Relaxed structures from a DFT study of these cases:
- MoO2Cl2 adsorbed on a full inhibitor layer of 1-octanethiol (bound by OctSH → C8H17S* + ½ H2; 5.9 per nm²) on bare Mo(110)
- the reaction MoO2Cl2 → MoO2Cl* + Cl* at a full inhibitor layer of 1-octanethiol (bound by OctSH → C8H17S* + ½ H2; 5.9 per nm²) on bare Mo(110)
- the reaction MoO2Cl2 → MoO2Cl2* (between the inhibitors) at a full inhibitor layer of 1-octanethiol (bound by OctSH → C8H17S* + ½ H2; 5.9 per nm²) on bare Mo(110)
- the reaction [C8H17S]* + MoO2Cl2 → Cl* + [C8H17S]MoO2Cl* at a full inhibitor layer of 1-octanethiol (bound by OctSH → C8H17S* + ½ H2; 5.9 per nm²) on bare Mo(110)
- MoO2Cl2 adsorbed on a full inhibitor layer of 1-octanethiol (bound by OctSH → C8H17S* + ½ H2; 5.9 per nm²), less one molecule per cell, on bare Mo(110)
- the reaction MoO2Cl2 → MoO2Cl2* (between the inhibitors) at a full inhibitor layer of 1-octanethiol (bound by OctSH → C8H17S* + ½ H2; 5.9 per nm²), less one molecule per cell, on bare Mo(110)
- the reaction MoO2Cl2 → MoOCl2* + O* at a full inhibitor layer of 1-octanethiol (bound by OctSH → C8H17S* + ½ H2; 5.9 per nm²), less one molecule per cell, on bare Mo(110)
- the reaction [C8H17S]* + MoO2Cl2 → Cl* + [C8H17S]MoO2Cl at a full inhibitor layer of 1-octanethiol (bound by OctSH → C8H17S* + ½ H2; 5.9 per nm²), less one molecule per cell, on bare Mo(110)

They can include metastable forms and reference structures, such as a clean host or a free molecule. Learned potentials proposed many of the starting structures, and made any amorphous part.

A molecule (C8ClH17MoO2S), relaxed in r2SCAN+rVV10:
30
C8ClH17MoO2S
C 1.47 2.173 3.917
C 0.852 1.866 2.559
C 1.286 0.515 2.004
C 0.67 0.198 0.648
C 1.12 -1.147 0.089
C 0.557 -1.472 -1.292
C -0.951 -1.69 -1.301
C -1.499 -2.16 -2.637
S -1.242 -0.986 -4.037
H 1.15 3.146 4.294
H 2.56 2.18 3.858
H 1.185 1.42 4.655
H -0.24 1.889 2.636
H 1.122 2.65 1.844
H 1.018 -0.273 2.719
H 2.379 0.491 1.923
H 0.934 0.988 -0.065
H -0.421 0.227 0.739
H 0.843 -1.944 0.791
H 2.213 -1.157 0.036
H 0.812 -0.665 -1.988
H 1.041 -2.376 -1.678
H -1.211 -2.458 -0.562
H -1.477 -0.782 -0.988
H -2.571 -2.353 -2.589
H -0.995 -3.071 -2.967
Mo -2.492 0.81 -3.349
O -3.836 0.184 -2.542
O -2.97 1.623 -4.744
Cl -1.308 2.173 -1.973

A slab (C64Cl2H136Mo89O2S8), relaxed in r2SCAN+rVV10 with the first 44 atoms held:
301
Lattice="12.9631 0 0 -6.1003 11.8623 0 0 0 35" pbc="T T F"
Mo 6.482 0 6
Mo 9.15 0.539 6
Mo 11.819 1.078 6
Mo 1.525 1.618 6
Mo 4.194 2.157 6
Mo 6.863 2.696 6
Mo 9.532 3.235 6
Mo -0.762 3.774 6
Mo 1.906 4.314 6
Mo 4.575 4.853 6
Mo 7.244 5.392 6
Mo -3.05 5.931 6
Mo -0.381 6.47 6
Mo 2.288 7.01 6
Mo 4.957 7.549 6
Mo 7.625 8.088 6
Mo -2.669 8.627 6
Mo 0 9.166 6
Mo 2.669 9.706 6
Mo 5.338 10.245 6
Mo -4.957 10.784 6
Mo -2.288 11.323 6
Mo 0 0 8.223
Mo 2.669 0.539 8.223
Mo 5.338 1.078 8.223
Mo 8.007 1.618 8.223
Mo 10.676 2.157 8.223
Mo 0.381 2.696 8.223
Mo 3.05 3.235 8.223
Mo 5.719 3.774 8.223
Mo 8.388 4.314 8.223
Mo -1.906 4.853 8.223
Mo 0.763 5.392 8.223
Mo 3.431 5.931 8.223
Mo 6.1 6.47 8.223
Mo 8.769 7.01 8.223
Mo -1.525 7.549 8.223
Mo 1.144 8.088 8.223
Mo 3.813 8.627 8.223
Mo 6.482 9.166 8.223
Mo -3.813 9.706 8.223
Mo -1.144 10.245 8.223
Mo 1.525 10.784 8.223
Mo 4.194 11.323 8.223
Mo 11.796 1.097 10.421
Mo 1.535 1.599 10.428
Mo 4.183 2.157 10.442
Mo 6.841 2.713 10.438
Mo 9.552 3.225 10.445
Mo 1.876 4.343 10.433
Mo 9.89 5.962 10.435
Mo 2.303 6.985 10.433
Mo -2.646 8.618 10.439
Mo 2.652 9.713 10.448
Mo 5.35 10.231 10.448
Mo -2.31 11.337 10.43
Mo 0.403 11.837 10.431
Mo 9.153 0.536 10.463
Mo -0.773 3.785 10.459
Mo 4.6 4.857 10.494
Mo 7.231 5.377 10.471
Mo -0.406 6.476 10.469
Mo 4.959 7.562 10.453
Mo 7.616 8.081 10.496
Mo 0.019 9.166 10.455
Mo -4.948 10.785 10.45
Mo 3.005 3.221 12.542
Mo -0.006 0.015 12.553
Mo 5.364 1.018 12.56
Mo 7.989 1.598 12.559
Mo 0.363 2.668 12.56
Mo 8.399 4.333 12.582
Mo -1.907 4.885 12.631
Mo 3.413 5.929 12.647
Mo 8.856 7.04 12.598
Mo 1.173 8.074 12.584
Mo 3.818 8.601 12.595
Mo -3.784 9.675 12.609
Mo -1.131 10.254 12.557
Mo 4.209 11.31 12.573
Mo 2.668 0.538 12.749
Mo 5.66 3.688 12.738
Mo 0.801 5.386 12.715
Mo -1.526 7.532 12.666
Mo 6.521 9.182 12.715
Mo 10.64 2.137 12.762
Mo 6.105 6.47 12.759
Mo 1.546 10.785 12.77
S 4.1 2.066 14.315
S 9.249 0.721 14.4
S -0.942 3.569 14.375
S 6.983 4.889 14.398
S 0.116 9.314 14.362
S -4.819 11.013 14.363
S 5.208 8.124 14.49
S 2.255 5.288 14.704
H 2.538 7.521 15.644
H 9.366 5.235 15.923
H 5.414 10.051 15.869
H 1.194 0.739 16.096
C 4.054 2.384 16.123
H 9.35 2.411 16.061
H -0.678 5.145 16.098
C 2.28 6.548 16.07
C 5.31 8.995 16.129
C -4.821 11.511 16.141
C 9.262 1.325 16.168
H 3.955 3.469 16.184
C -0.86 4.069 16.165
C 7.276 4.876 16.218
C -0.044 9.324 16.211
H 6.174 2.177 16.278
H 8.457 6.668 16.339
H -0.981 9.847 16.412
H -2.699 11.417 16.394
H 11.326 0.84 16.493
H 3.133 1.934 16.498
H 1.156 3.404 16.455
H 7.336 3.82 16.489
H 1.266 6.596 16.478
H -0.164 8.275 16.497
H 2.07 9.552 16.525
H 8.273 1.092 16.571
H -1.864 3.916 16.567
C 8.559 5.602 16.569
H 7.387 8.689 16.559
H 4.326 8.846 16.583
H 7.221 11.114 16.571
H 6.395 5.312 16.696
H 4.279 6.092 16.672
H 1.152 11.039 16.678
H 5.293 0.801 16.907
C 5.284 1.896 16.852
H -3.543 9.975 16.936
C 1.134 9.969 16.914
C -3.6 11.07 16.914
C 10.369 0.744 17.022
C 0.203 3.381 16.997
C 6.416 8.495 17.03
C 3.274 6.062 17.113
H 6.335 7.408 17.139
H -0.062 2.33 17.153
H 4.092 11.535 17.167
H 3.065 5.007 17.322
H -1.981 5.997 17.903
C 8.914 5.404 18.039
H 5.261 3.606 18.141
C 5.316 2.515 18.243
H 10.686 2.503 18.227
H 9.126 4.342 18.222
H 0.627 5.135 18.165
H 2.381 0.865 18.278
C 0.34 4.09 18.344
H -3.075 7.303 18.307
H 3.463 7.874 18.287
H 6.412 10.231 18.311
C -3.658 11.633 18.33
C 10.436 1.445 18.379
C 3.262 6.809 18.442
C 6.351 9.142 18.41
C 1.049 9.747 18.421
C -2.866 6.244 18.502
H 7.444 2.479 18.552
H 0.996 8.668 18.614
H 8.041 5.64 18.664
H 9.442 1.438 18.84
H 4.411 2.221 18.789
H 2.332 3.428 18.849
H -0.642 4.135 18.831
H 3.159 9.977 18.813
H 0.107 10.159 18.801
H -4.589 11.309 18.808
H -1.55 11.578 18.752
H 12.428 0.801 18.906
H 2.257 6.755 18.88
H -4.542 8.863 18.928
H 5.368 8.942 18.854
H 5.28 6.286 18.994
C 6.533 2.163 19.078
H 2.219 11.426 19.108
H 6.605 1.072 19.191
C 2.204 10.335 19.221
C -2.486 11.248 19.218
C 1.336 3.46 19.311
H -2.421 10.154 19.296
C 11.427 0.831 19.359
C 4.271 6.229 19.428
C 7.435 8.661 19.365
H 1.053 2.419 19.504
H 7.37 7.572 19.475
H 4.063 5.159 19.563
H 5.046 11.651 19.551
H -0.478 6.602 19.946
C -2.561 6.048 19.98
H -2.359 4.985 20.174
H 6.414 3.91 20.318
H -1.567 7.939 20.269
C 6.476 2.822 20.447
H 1.686 5.26 20.436
H 3.417 1.088 20.511
H -1.199 2.634 20.486
C -1.391 6.877 20.492
C 1.402 4.219 20.632
H 9.507 6.288 20.567
H 7.403 10.407 20.614
C -2.604 11.86 20.606
C 11.481 1.591 20.677
H 4.456 7.986 20.658
C 7.347 9.318 20.734
C 2.105 9.963 20.694
C 4.266 6.913 20.787
H 2.077 8.871 20.777
H 5.544 2.524 20.946
H 8.58 2.845 20.889
H 10.474 1.632 21.107
H 0.395 4.266 21.065
H 1.143 10.312 21.086
H -3.544 11.532 21.067
H -0.505 11.846 21.07
H 3.374 3.6 21.248
H 3.261 6.842 21.221
H 6.36 9.12 21.169
H 4.195 10.162 21.192
H 0.48 0.937 21.289
C 7.651 2.484 21.348
H 6.288 6.417 21.344
H -3.548 9.033 21.267
H 7.748 1.391 21.419
C -1.447 11.521 21.532
H 3.245 11.595 21.524
H -1.372 10.431 21.641
C 3.222 10.499 21.576
C 12.429 0.995 21.709
C 2.356 3.627 21.662
C -4.54 8.868 21.712
C 5.278 6.337 21.77
H 2.081 2.584 21.859
H 5.09 5.264 21.901
H 8.345 7.786 21.879
H 6.03 11.825 21.925
C -1.169 6.699 21.988
H 0.952 7.139 22.009
H -1.057 5.632 22.212
H -0.068 8.535 22.352
H -2.072 7.018 22.519
C 0.037 7.459 22.516
C 7.516 3.069 22.747
H 7.487 4.162 22.684
H 4.453 1.391 22.78
H -0.234 2.837 22.776
H 2.607 5.451 22.766
C 4.523 0.304 22.905
H -4.582 10.673 22.869
C -0.506 1.801 23
C 2.358 4.405 22.974
H 5.386 8.104 22.978
C -4.62 9.593 23.048
C 3.073 10.06 23.027
C 5.248 7.027 23.128
H 3.05 8.966 23.065
H 6.553 2.758 23.17
H 9.601 3.027 23.312
H 6.633 0.269 23.389
H 11.444 1.85 23.411
H 1.346 4.414 23.391
H 2.099 10.393 23.403
H -2.522 11.854 23.363
H 7.364 9.4 23.501
H 4.353 3.834 23.616
H 4.25 6.912 23.566
H 0.181 7.298 23.586
H -2.531 9.344 23.586
H 5.161 10.26 23.584
H 1.454 1.157 23.669
H 8.715 1.553 23.726
C 8.644 2.643 23.673
H 7.306 6.605 23.69
C -0.42 11.826 23.831
C 4.177 10.587 23.931
H 4.187 11.679 23.948
C 3.331 3.85 24.005
C -3.523 9.184 24.019
H -0.369 10.75 24.018
C 0.434 1.242 24.056
C 6.298 6.509 24.099
H 3.068 2.827 24.285
H 6.141 5.452 24.326
H -3.603 8.125 24.272
H 0.12 0.245 24.377
O 9.613 5.659 24.4
H 8.497 3.019 24.686
O -0.809 4.549 24.666
H 5.588 0.465 24.796
H 0.463 1.888 24.935
H 3.332 4.452 24.915
H -3.574 9.754 24.949
H 6.273 7.057 25.043
H 4.056 10.239 24.959
Mo -2.075 5.338 25.468
Cl -1.318 7.297 26.336
Cl 10.152 4.068 27.199

A slab (C64Cl2H136Mo89O2S8), relaxed in r2SCAN+rVV10 with the first 44 atoms held:
301
Lattice="12.9631 0 0 -6.1003 11.8623 0 0 0 35" pbc="T T F"
Mo 6.482 0 6
Mo 9.15 0.539 6
Mo 11.819 1.078 6
Mo 1.525 1.618 6
Mo 4.194 2.157 6
Mo 6.863 2.696 6
Mo 9.532 3.235 6
Mo -0.762 3.774 6
Mo 1.906 4.314 6
Mo 4.575 4.853 6
Mo 7.244 5.392 6
Mo -3.05 5.931 6
Mo -0.381 6.47 6
Mo 2.288 7.01 6
Mo 4.957 7.549 6
Mo 7.625 8.088 6
Mo -2.669 8.627 6
Mo 0 9.166 6
Mo 2.669 9.706 6
Mo 5.338 10.245 6
Mo -4.957 10.784 6
Mo -2.288 11.323 6
Mo 0 0 8.223
Mo 2.669 0.539 8.223
Mo 5.338 1.078 8.223
Mo 8.007 1.618 8.223
Mo 10.676 2.157 8.223
Mo 0.381 2.696 8.223
Mo 3.05 3.235 8.223
Mo 5.719 3.774 8.223
Mo 8.388 4.314 8.223
Mo -1.906 4.853 8.223
Mo 0.763 5.392 8.223
Mo 3.431 5.931 8.223
Mo 6.1 6.47 8.223
Mo 8.769 7.01 8.223
Mo -1.525 7.549 8.223
Mo 1.144 8.088 8.223
Mo 3.813 8.627 8.223
Mo 6.482 9.166 8.223
Mo -3.813 9.706 8.223
Mo -1.144 10.245 8.223
Mo 1.525 10.784 8.223
Mo 4.194 11.323 8.223
Mo 11.795 1.098 10.42
Mo 1.535 1.599 10.429
Mo 4.183 2.157 10.444
Mo 6.841 2.712 10.438
Mo 9.551 3.225 10.446
Mo 1.876 4.343 10.433
Mo 9.89 5.962 10.435
Mo 2.304 6.986 10.433
Mo -2.646 8.617 10.44
Mo 2.652 9.714 10.448
Mo 5.349 10.232 10.449
Mo -2.31 11.337 10.429
Mo 0.402 11.837 10.43
Mo 9.152 0.536 10.464
Mo -0.773 3.785 10.459
Mo 4.6 4.857 10.495
Mo 7.231 5.376 10.473
Mo -0.406 6.476 10.47
Mo 4.961 7.562 10.455
Mo 7.614 8.081 10.499
Mo 0.018 9.166 10.453
Mo -4.949 10.786 10.45
Mo 3.004 3.221 12.543
Mo -0.01 0.019 12.551
Mo 5.363 1.016 12.56
Mo 7.986 1.597 12.56
Mo 0.359 2.672 12.562
Mo 8.4 4.335 12.584
Mo -1.908 4.887 12.633
Mo 3.411 5.928 12.647
Mo 8.854 7.043 12.597
Mo 1.172 8.074 12.581
Mo 3.82 8.601 12.595
Mo -3.783 9.676 12.607
Mo -1.133 10.258 12.556
Mo 4.205 11.311 12.574
Mo 5.657 3.687 12.737
Mo 0.801 5.387 12.713
Mo -1.524 7.535 12.668
Mo 6.525 9.19 12.721
Mo 2.664 0.538 12.751
Mo 10.637 2.136 12.761
Mo 6.105 6.47 12.766
Mo 1.543 10.78 12.764
S 4.095 2.062 14.316
S 9.246 0.723 14.4
S -0.953 3.562 14.379
S 6.978 4.881 14.398
S 0.099 9.298 14.359
S -4.831 11.006 14.36
S 5.208 8.124 14.488
S 2.251 5.289 14.704
H 2.514 7.525 15.644
H 9.351 5.226 15.938
H 5.385 10.041 15.881
H 1.18 0.74 16.087
C 4.036 2.379 16.125
H 9.336 2.409 16.062
H -0.7 5.143 16.099
C 2.263 6.55 16.07
C 5.293 8.981 16.133
C -4.837 11.513 16.137
C 9.253 1.323 16.168
H 3.939 3.465 16.185
C -0.876 4.066 16.167
C 7.26 4.864 16.22
C -0.061 9.308 16.208
H 6.155 2.159 16.296
H 8.436 6.658 16.343
H -1.003 9.822 16.407
H -2.716 11.416 16.402
H 11.318 0.845 16.496
H 3.11 1.932 16.493
H 1.144 3.415 16.466
H 7.321 3.807 16.49
H 1.248 6.589 16.475
H -0.168 8.26 16.496
H 2.051 9.558 16.522
H 8.265 1.086 16.568
H -1.88 3.907 16.568
C 8.539 5.594 16.578
H 7.373 8.694 16.567
H 4.31 8.817 16.583
H 7.202 11.119 16.565
H 6.376 5.297 16.693
H 4.265 6.114 16.681
H 1.119 11.038 16.666
H 5.258 0.794 16.929
C 5.258 1.888 16.866
H -3.565 9.976 16.942
C 1.11 9.969 16.908
C -3.62 11.071 16.917
C 10.36 0.747 17.024
C 0.189 3.385 17.003
C 6.403 8.491 17.036
C 3.257 6.072 17.116
H 6.332 7.404 17.146
H -0.068 2.332 17.159
H 4.087 11.538 17.172
H 3.06 5.013 17.321
H -2.009 5.997 17.92
H 5.245 3.607 18.145
C 8.885 5.403 18.051
H 10.673 2.51 18.223
H 9.097 4.341 18.241
H 0.595 5.143 18.171
H 2.353 0.87 18.277
C 5.285 2.516 18.253
H -3.106 7.304 18.314
H 3.421 7.883 18.297
H 6.376 10.229 18.314
C -3.687 11.638 18.332
C 10.423 1.453 18.378
C 0.315 4.097 18.35
C 3.229 6.814 18.446
C 6.324 9.139 18.414
C 1.024 9.754 18.416
C -2.896 6.246 18.515
H 7.409 2.454 18.586
H 0.976 8.676 18.615
H 8.009 5.642 18.669
H 9.426 1.449 18.835
H 4.371 2.237 18.792
H -0.67 4.135 18.832
H 3.134 9.984 18.817
H 0.08 10.165 18.792
H -4.623 11.316 18.803
H -1.583 11.581 18.775
H 12.412 0.811 18.916
H 2.31 3.45 18.867
H 2.222 6.75 18.877
H 5.341 8.931 18.853
H 8.395 8.879 18.945
H 5.247 6.308 19.009
C 6.489 2.152 19.103
H 2.195 11.44 19.086
H 6.545 1.062 19.223
C 2.177 10.35 19.213
C -2.524 11.253 19.232
C 1.31 3.475 19.323
H -2.461 10.159 19.313
C 11.409 0.843 19.364
C 4.237 6.242 19.438
C 7.407 8.669 19.376
H 1.035 2.431 19.515
H 7.35 7.579 19.486
H 4.037 5.171 19.572
H 5.027 11.665 19.561
C -2.596 6.058 19.995
H -0.513 6.612 19.961
H -2.397 4.996 20.197
H 6.389 3.907 20.337
H -1.602 7.952 20.273
H 1.643 5.278 20.449
H 3.369 1.098 20.519
H -1.219 2.652 20.483
C 6.426 2.818 20.469
C -1.427 6.891 20.503
C 3.443 0.007 20.617
C 1.363 4.235 20.644
H 9.47 6.304 20.578
H 7.354 10.415 20.623
C 11.457 1.611 20.679
H 4.405 8.001 20.667
C 7.304 9.326 20.743
C 2.067 9.998 20.69
C 4.22 6.927 20.796
H 2.024 8.907 20.787
H 8.524 2.792 20.943
H 5.48 2.542 20.954
H 10.446 1.658 21.1
H 0.353 4.278 21.069
H 1.107 10.364 21.073
H -3.604 11.546 21.065
H -0.566 11.855 21.115
H 3.212 6.852 21.224
H 6.314 9.122 21.17
H 4.155 10.17 21.201
H 0.448 0.955 21.311
H 3.333 3.623 21.272
H -3.594 9.051 21.295
C 7.578 2.458 21.39
H 6.24 6.439 21.364
H 7.646 1.364 21.472
H 3.228 11.625 21.501
C 3.186 10.531 21.571
C -1.516 11.529 21.561
C 12.394 1.019 21.721
C 2.312 3.65 21.681
C 8.374 8.88 21.73
H -1.442 10.439 21.671
C 5.228 6.357 21.786
H 2.039 2.606 21.88
H 5.043 5.284 21.918
H 8.299 7.798 21.895
H 5.99 11.85 21.94
C -1.207 6.723 22.001
H 0.912 7.174 22.02
H -1.091 5.658 22.231
H -0.115 8.566 22.36
H -2.112 7.042 22.528
C -0.004 7.491 22.527
H 7.44 4.152 22.708
H 4.363 1.398 22.807
H -0.269 2.864 22.782
C 7.437 3.06 22.782
H 2.558 5.477 22.779
C 4.43 0.311 22.932
H -4.644 10.684 22.891
C -0.551 1.831 23.008
C 2.307 4.432 22.989
H 5.328 8.127 22.99
C 3.019 10.121 23.03
C 5.19 7.051 23.141
H 2.974 9.028 23.088
C -4.685 9.603 23.067
H 6.458 2.781 23.191
H 11.395 1.889 23.407
H 9.511 2.955 23.378
H 1.291 4.445 23.4
H 2.05 10.479 23.392
H -2.624 11.86 23.371
H 6.528 0.284 23.462
H 7.294 9.409 23.508
H 4.296 3.857 23.646
H 4.19 6.935 23.575
H 0.14 7.333 23.598
H -2.603 9.352 23.627
H 5.107 10.282 23.6
H 1.397 1.179 23.704
C 8.535 2.611 23.732
H 7.246 6.627 23.71
H 8.569 1.52 23.806
C 4.129 10.643 23.93
H 4.166 11.735 23.918
C -0.532 11.832 23.88
C 3.271 3.88 24.029
C -3.6 9.19 24.048
C 0.373 1.271 24.078
C 6.237 6.534 24.117
H -0.48 10.754 24.059
H 3.002 2.86 24.314
H 6.077 5.478 24.346
H -3.683 8.129 24.294
H 0.051 0.277 24.397
O 9.563 5.634 24.361
H 8.388 3.01 24.736
O -0.849 4.565 24.686
H 5.452 0.463 24.847
H 3.27 4.488 24.936
H 0.395 1.92 24.955
H -3.661 9.754 24.981
H 3.992 10.325 24.965
H 6.209 7.084 25.06
Mo -2.144 5.336 25.458
Cl -1.435 7.306 26.34
Cl 10.065 4.059 27.178

A slab (C64Cl2H136Mo89O2S8), relaxed in r2SCAN+rVV10 with the first 44 atoms held:
301
Lattice="12.9631 0 0 -6.1003 11.8623 0 0 0 35" pbc="T T F"
Mo 6.482 0 6
Mo 9.15 0.539 6
Mo 11.819 1.078 6
Mo 1.525 1.618 6
Mo 4.194 2.157 6
Mo 6.863 2.696 6
Mo 9.532 3.235 6
Mo -0.762 3.774 6
Mo 1.906 4.314 6
Mo 4.575 4.853 6
Mo 7.244 5.392 6
Mo -3.05 5.931 6
Mo -0.381 6.47 6
Mo 2.288 7.01 6
Mo 4.957 7.549 6
Mo 7.625 8.088 6
Mo -2.669 8.627 6
Mo 0 9.166 6
Mo 2.669 9.706 6
Mo 5.338 10.245 6
Mo -4.957 10.784 6
Mo -2.288 11.323 6
Mo 0 0 8.223
Mo 2.669 0.539 8.223
Mo 5.338 1.078 8.223
Mo 8.007 1.618 8.223
Mo 10.676 2.157 8.223
Mo 0.381 2.696 8.223
Mo 3.05 3.235 8.223
Mo 5.719 3.774 8.223
Mo 8.388 4.314 8.223
Mo -1.906 4.853 8.223
Mo 0.763 5.392 8.223
Mo 3.431 5.931 8.223
Mo 6.1 6.47 8.223
Mo 8.769 7.01 8.223
Mo -1.525 7.549 8.223
Mo 1.144 8.088 8.223
Mo 3.813 8.627 8.223
Mo 6.482 9.166 8.223
Mo -3.813 9.706 8.223
Mo -1.144 10.245 8.223
Mo 1.525 10.784 8.223
Mo 4.194 11.323 8.223
Mo 9.156 0.544 10.425
Mo 11.803 1.113 10.422
Mo 1.548 1.613 10.438
Mo 4.195 2.161 10.434
Mo 6.849 2.726 10.429
Mo 1.893 4.333 10.434
Mo -3.052 5.951 10.441
Mo -0.383 6.441 10.402
Mo 2.297 7.002 10.436
Mo 4.95 7.559 10.429
Mo 2.645 9.724 10.414
Mo 5.354 10.235 10.433
Mo 0.383 11.827 10.447
Mo 9.559 3.247 10.465
Mo -0.776 3.767 10.483
Mo 4.594 4.857 10.5
Mo 7.243 5.388 10.48
Mo 7.629 8.106 10.518
Mo -2.67 8.639 10.457
Mo 0.008 9.157 10.471
Mo -4.967 10.798 10.451
Mo -2.31 11.31 10.485
Mo 0.038 0.019 12.54
Mo 5.4 1.05 12.545
Mo 7.99 1.619 12.54
Mo 3.795 8.603 12.535
Mo 4.213 11.303 12.527
Mo 0.378 2.656 12.622
Mo 3.006 3.239 12.563
Mo 8.428 4.364 12.611
Mo 0.849 5.405 12.571
Mo -1.508 7.487 12.551
Mo 1.168 8.115 12.57
Mo 2.706 0.604 12.657
Mo 10.608 2.083 12.726
Mo 3.424 5.946 12.69
Mo 6.095 6.418 12.715
Mo 8.765 7.044 12.714
Mo 6.401 9.134 12.717
Mo -3.774 9.775 12.748
Mo 1.592 10.837 12.72
Mo 5.647 3.68 12.759
Mo -1.885 4.813 12.785
Mo -1.086 10.219 12.8
S 4.172 2.101 14.337
S 9.187 0.624 14.366
S 6.944 4.865 14.387
O -2.459 10.292 14.35
S 7.523 10.553 14.391
S -1.076 3.202 14.459
S 5.019 7.971 14.477
S 0.525 9.644 14.529
S 2.129 5.208 14.663
O 8.793 7.428 14.747
Mo -2.616 8.364 14.723
Cl -1.282 6.34 14.824
H 2.297 7.444 15.622
H 0.743 0.591 15.765
H 4.989 9.964 15.777
H 0.589 11.573 15.901
H 9.08 2.279 16.034
C 2.031 6.467 16.031
C -5.391 11.398 16.046
C 9.018 1.193 16.139
C 6.992 5.373 16.146
H 6.919 6.454 16.075
C 4.9 8.921 16.088
C 0.311 10.546 16.135
C 3.965 2.367 16.157
H 3.572 3.385 16.21
H 9.124 5.263 16.233
C -1.228 3.509 16.284
H -0.759 10.503 16.343
H 7.997 0.949 16.435
H 6.074 2.672 16.434
H -1.437 4.575 16.36
H 0.986 6.503 16.352
H 3.875 8.746 16.422
H -3.289 11.189 16.397
H 3.181 1.673 16.47
H 0.908 3.413 16.545
H 6.607 11.193 16.512
H 10.849 2.976 16.617
H 6.094 4.973 16.625
H 6.924 8.606 16.726
H 11.044 0.827 16.751
H 3.984 6.034 16.798
C 8.268 5.001 16.865
C -4.229 11.002 16.925
C 5.235 2.204 16.965
H 2.184 9.985 17.009
C 10.029 0.651 17.128
H 5.48 1.142 17.066
C -0.001 3.153 17.101
H 8.309 3.923 17.055
Cl -2.068 8.42 17.145
C 5.911 8.515 17.137
H -4.245 9.928 17.123
C 2.946 6.022 17.157
H 3.817 11.43 17.227
H 0.031 2.075 17.281
H 0.854 8.877 17.348
C 1.117 9.935 17.257
H 2.72 4.978 17.403
H 5.768 7.459 17.384
H 8.311 6.852 17.925
H 1.847 0.986 18.039
H 4.848 3.906 18.22
H 0.063 4.98 18.237
C 8.327 5.785 18.169
H 3.036 7.903 18.219
H 5.905 10.389 18.22
C -4.257 11.77 18.241
C 5.069 2.838 18.344
H 9.889 2.409 18.371
C -0.043 3.905 18.433
H -2.511 5.738 18.447
C 2.828 6.849 18.432
C 5.791 9.32 18.428
H 0.99 11.722 18.448
C 9.852 1.319 18.494
C 0.86 10.641 18.585
H 7.178 3.047 18.738
H -2.15 11.71 18.663
H 4.19 2.406 18.839
H 7.42 5.583 18.759
H 1.79 6.817 18.789
H 4.781 9.201 18.838
H -5.199 11.569 18.766
H 8.848 1.102 18.875
H -1.035 3.784 18.884
H -0.186 10.488 18.873
H 2.008 3.532 19.002
C 9.55 5.513 19.027
H 11.894 1.055 19.132
H 7.827 9.024 19.061
H 4.8 6.392 19.162
C -3.09 11.441 19.162
C 6.28 2.683 19.253
H 9.594 4.449 19.296
H -3.037 10.358 19.325
C 1.003 3.454 19.441
H 2.824 10.259 19.362
C 10.884 0.907 19.537
H 6.451 1.619 19.454
C 3.764 6.358 19.53
C 6.818 8.899 19.473
H 0.853 2.391 19.661
H 3.557 5.301 19.738
H 6.711 7.826 19.675
C 1.783 10.165 19.7
H 4.69 11.697 19.741
H 1.617 9.096 19.876
H -3.458 7.42 19.989
H 2.845 1.389 20.306
C 9.532 6.365 20.286
H 5.959 4.492 20.365
C 2.906 0.311 20.492
H 1.124 5.308 20.533
H 10.846 2.758 20.636
C 6.12 3.427 20.571
H 3.844 8.217 20.611
H 6.786 10.747 20.573
C 0.945 4.245 20.742
H -1.318 6.328 20.675
H 7.819 0.14 20.816
C 10.745 1.683 20.841
H 8.597 6.176 20.834
C 3.669 7.156 20.823
C 6.705 9.673 20.778
H 1.961 0.04 20.98
H 4.999 0.353 20.969
H 8.224 3.589 20.998
C 1.62 10.926 21.01
H 5.21 3.076 21.077
H -0.072 4.188 21.147
H 9.731 1.549 21.235
C -2.252 6.139 21.217
H 2.643 7.097 21.21
H 5.704 9.526 21.205
C 4.059 0.047 21.447
H 2.95 3.806 21.398
H -4.208 9.444 21.379
H 0.605 10.78 21.395
H -0.191 1.372 21.501
C 7.307 3.273 21.511
H -2.221 5.084 21.522
H 5.67 6.788 21.511
H -1.95 10.83 21.632
H 3.644 10.608 21.666
H 7.445 2.211 21.754
C 1.928 3.76 21.798
C 7.758 9.284 21.807
C 11.755 1.277 21.906
C 4.646 6.694 21.896
H 1.735 2.702 22.006
H 7.692 8.208 22.012
H 11.624 0.215 22.143
H 4.498 5.625 22.094
H -2.322 8.071 22.143
C 2.628 10.515 22.075
H 2.494 9.453 22.311
H 7.033 5.13 22.545
C -2.312 7.021 22.456
H 3.81 1.857 22.562
C 3.903 0.788 22.768
C 7.15 4.072 22.797
H -1.201 3.159 22.941
H 2.024 5.611 22.882
H -0.199 6.955 22.938
H -5.278 11.135 22.889
H -3.267 6.852 22.968
H 4.646 8.543 22.983
H 8.739 0.534 23.111
C 1.859 4.55 23.099
C 7.64 10.063 23.11
H 2.959 0.488 23.241
C 11.644 2.096 23.186
C 4.53 7.476 23.198
H 5.998 0.91 23.29
H 6.217 3.774 23.292
H 9.259 4.188 23.283
C -1.164 6.783 23.424
C 2.531 11.333 23.357
H 0.844 4.482 23.505
H 6.649 9.887 23.547
H 10.633 1.993 23.592
H 3.515 7.361 23.598
C 5.059 0.565 23.73
H -3.249 9.882 23.714
C 8.317 3.902 23.758
H 3.881 4.123 23.761
H -1.168 5.752 23.788
H 1.528 11.221 23.78
H 0.718 1.766 23.854
H 6.568 7.193 23.884
H 4.581 11.025 23.996
H -0.924 11.366 23.968
H 8.412 2.861 24.079
C 2.859 4.082 24.147
C -4.247 9.709 24.126
C -0.3 1.697 24.245
C 5.546 7.06 24.252
H -1.224 7.443 24.293
H 2.665 3.049 24.446
H -4.304 8.656 24.412
C 3.568 10.942 24.4
H 5.429 6.008 24.524
H 12.507 0.666 24.571
H 4.913 1.104 24.668
H 8.194 4.517 24.653
H 3.429 9.908 24.724
H 2.819 4.702 25.045
H -4.341 10.307 25.035
H -0.363 2.34 25.125
H 5.443 7.655 25.162
H 3.511 11.581 25.284
